Calculated properties

At the PBEsol on r2SCAN geometries level, a struck Sb lattice atom in Sb2Te3 (antimony(III) telluride) (tetradymite structure, PKA bonded to 6 Te, 140-atom supercell at 0 K, r2SCAN+rVV10 lattice, recoil about 3° off a bond axis, pointing toward that neighbour, 3° from the nearest bond direction, 54° from the c axis, impact parameter 0.1 Å with the Te atom 3.0 Å ahead, single trajectory at 14.3 eV recoil energy) (remark: not checked against measurements) shows a max. PE over trajectory frames (perfect lattice taken as zero) of 9.05 eV.

At the RPBE on r2SCAN geometries level, a recoiling N atom in BN (F-43m) (bonded to 4 B, 184-atom cell at 0 K, kicked along [-0.2 -1 -0.57], 29° from pointing at a bonded neighbour, on a line that passes 0.8 Å from the B atom 1.4 Å ahead, one trajectory after a recoil of 35.7 eV) (remark: not checked against measurements) shows a max. PE over trajectory frames (perfect lattice taken as zero) of 28.49 eV.

At the HSE06 on r2SCAN geometries level, a struck Ga lattice atom in GaSb (gallium antimonide) (No. 216) (primary knock-on atom with 4 bonds to Sb, initial kinetic energy 7.57 eV, directed along [0.27 -0.77 1], 48° from head-on with a bonded neighbor, aimed 1.1 Å wide of the Ga atom 4.2 Å ahead, one 144-atom simulation at 0 K) (remark: not checked against measurements) shows a max. PE over trajectory frames (perfect lattice taken as zero) of 7.04 eV.

At the r2SCAN molecular dynamics level, a struck W lattice atom in WSe2 (tungsten diselenide) (2H, PKA with 6 Se neighbours, 150 atoms, T = 0 K, r2SCAN+rVV10 lattice, direction [-1 0.5 0.5 0.29], 24° from the closest bond vector, passing 1.0 Å from the Se atom 2.3 Å ahead, one run with E_PKA = 35.7 eV) shows an excess potential energy over the defect-free crystal at t = 95.71 fs of 23.51 eV, an excess potential energy over the defect-free crystal at t = 144.13 fs of 25.36 eV, an excess potential energy over the defect-free crystal at t = 210.34 fs of 26.62 eV, an excess potential energy over the defect-free crystal at t = 314.38 fs of 26.01 eV, an excess potential energy over the defect-free crystal at t = 471.88 fs of 24.47 eV and an excess potential energy over the defect-free crystal at t = 704.38 fs of 21.75 eV.

According to r2SCAN molecular dynamics, a struck Al lattice atom in AlF3 (aluminium fluoride) (176-atom α-AlF3 supercell at 0 K, 6-fold F-coordinated recoil atom, v ∥ [-0.73 1 -0.27 0.68], 43° to the nearest bond, b = 0.8 Å for the F atom 3.6 Å ahead, one trajectory, T_recoil = 29.7 eV) has an excess potential energy over the defect-free crystal at t = 3.86 fs of 3.98 eV, an excess potential energy over the defect-free crystal at t = 5.43 fs of 7.03 eV, an excess potential energy over the defect-free crystal at t = 7.07 fs of 9.19 eV, an excess potential energy over the defect-free crystal at t = 10.74 fs of 9.41 eV, an excess potential energy over the defect-free crystal at t = 16.18 fs of 12.09 eV and an excess potential energy over the defect-free crystal at t = 23.73 fs of 17.02 eV.

At the r2SCAN molecular dynamics level, a recoiling As atom in AlAs (F-43m) (bonded to 4 Al, 144-atom cell at 0 K, kicked along [-0.08 -1 -0.75], 33° from pointing at a bonded neighbour, on a line that passes 0.6 Å from the As atom 4.0 Å ahead, one trajectory after a recoil of 46.9 eV) shows an excess potential energy over the defect-free crystal at t = 6.19 fs of 2.93 eV, an excess potential energy over the defect-free crystal at t = 8.32 fs of 5.23 eV, an excess potential energy over the defect-free crystal at t = 12.82 fs of 8.54 eV, an excess potential energy over the defect-free crystal at t = 17.67 fs of 7.51 eV, an excess potential energy over the defect-free crystal at t = 26.88 fs of 16.78 eV and an excess potential energy over the defect-free crystal at t = 40.86 fs of 15.07 eV.

At the RPBE on r2SCAN geometries level, a struck Sb lattice atom in AlSb (aluminum antimonide) (No. 216) (PKA coordinated by 4 Al, 144-atom supercell, 0 K, recoil direction [0.17 -1 0.01], 48° from the direction to a bonded neighbor, impact parameter 1.8 Å with the Al atom 4.8 Å ahead, single trajectory, PKA energy 14.3 eV) (remark: not checked against measurements) shows a max. PE over trajectory frames (perfect lattice taken as zero) of 10.08 eV.

At the r2SCAN molecular dynamics level, a struck Si lattice atom in Si2N2O (disilicon dinitride oxide) (sinoite structure, c < b < a, PKA with 3 N and 1 O nearest neighbours, 200 atoms at 0 K, launch direction [0.15 0.22 -1] lying 48° from the nearest bond, closest pass 0.8 Å to the N atom 3.1 Å ahead, a single trajectory at a recoil energy of 61.6 eV) shows an excess potential energy over the defect-free crystal at t = 3.29 fs of 6.73 eV, an excess potential energy over the defect-free crystal at t = 4.98 fs of 11.04 eV, an excess potential energy over the defect-free crystal at t = 7.36 fs of 15.74 eV, an excess potential energy over the defect-free crystal at t = 11.28 fs of 31.65 eV, an excess potential energy over the defect-free crystal at t = 16.14 fs of 28.51 eV and an excess potential energy over the defect-free crystal at t = 24.57 fs of 26.54 eV.

According to HSE06 on r2SCAN geometries, a struck Al lattice atom in AlN (aluminum nitride) (No. 186) (wurtzite, PKA bonded to 4 N, 192-atom supercell at 0 K, recoil direction [-0.73 1 -0.27 -0.28], 43° from the direction to a bonded neighbor, impact parameter 1.0 Å with the N atom 3.5 Å ahead, single trajectory at a PKA energy of 88.7 eV) (remark: not checked against measurements) has a max. PE over trajectory frames (perfect lattice taken as zero) of 64.17 eV.

According to r2SCAN molecular dynamics, a struck Ga lattice atom in GaP (gallium(III) phosphide) (No. 216) (primary knock-on atom with 4 bonds to P, initial kinetic energy 13.1 eV, directed along [-1 1 0.2], 43° from head-on with a bonded neighbor, aimed 0.5 Å wide of the Ga atom 3.8 Å ahead, one 144-atom simulation at 0 K) has an excess potential energy over the defect-free crystal at t = 6.77 fs of 0.79 eV, an excess potential energy over the defect-free crystal at t = 8.7 fs of 1.24 eV, an excess potential energy over the defect-free crystal at t = 12.68 fs of 2.23 eV, an excess potential energy over the defect-free crystal at t = 19.11 fs of 3.08 eV, an excess potential energy over the defect-free crystal at t = 26.09 fs of 3.57 eV and an excess potential energy over the defect-free crystal at t = 39.08 fs of 5.85 eV.

At the r2SCAN meta-GGA level, a struck O lattice atom in HfO2 (hafnia) (baddeleyite structure, monoclinic angle β = 99°, a < b < c, 0 K, cell size 192 atoms, knock-on atom 3-coordinated by hafnium, initial kinetic energy 24.8 eV, directed about 3° from [001] and 69° from one of its outward bond vectors, recoil axis offset 1.0 Å from the oxygen atom 2.6 Å ahead, single simulation) (remark: not checked against measurements; may be off, as a trajectory didn't conserve energy well) shows a max. PE over trajectory frames (perfect lattice taken as zero) of 19.62 eV.

According to HSE06 on r2SCAN geometries, a struck W lattice atom in WS2 (tungsten disulphide) (2H, PKA with 6 S neighbours, 150 atoms, T = 0 K, r2SCAN+rVV10 lattice, direction [0.69 0.31 -1 -0.51], 31° from the closest bond vector, passing 1.2 Å from the S atom 2.1 Å ahead, one run with E_PKA = 17.2 eV) (remark: not checked against measurements) has a max. PE over trajectory frames (perfect lattice taken as zero) of 15.06 eV.

According to HSE06 on r2SCAN geometries, a struck C lattice atom in SiC (silicon carbide) (No. 186) (4H polytype, PKA on one of the inequivalent sites with 4 Si nearest neighbors, 192-atom supercell at 0 K, recoil along [0.01 0.04 -0.05 1], 69° from the direction to a bonded neighbor, impact parameter 0.1 Å with the Si atom 3.1 Å ahead, single trajectory at a PKA energy of 67.5 eV) (remark: not checked against measurements) has a max. PE over trajectory frames (perfect lattice taken as zero) of 52.60 eV.

At the r2SCAN molecular dynamics level, a struck Si lattice atom in SiO2 (silicon dioxide) (α-quartz type, 4-fold O coordination, 180 atoms per supercell, 0 K, a single 35.7 eV knock-on event about 3° off [10-10], at 50° to the vector to a bonded atom, aimed 1.0 Å wide of the O atom 4.0 Å downrange) shows an excess potential energy over the defect-free crystal at t = 3.59 fs of 5.05 eV, an excess potential energy over the defect-free crystal at t = 5.07 fs of 7.25 eV, an excess potential energy over the defect-free crystal at t = 7.4 fs of 8.56 eV, an excess potential energy over the defect-free crystal at t = 10.78 fs of 10.70 eV, an excess potential energy over the defect-free crystal at t = 16.22 fs of 15.50 eV and an excess potential energy over the defect-free crystal at t = 24.63 fs of 22.96 eV.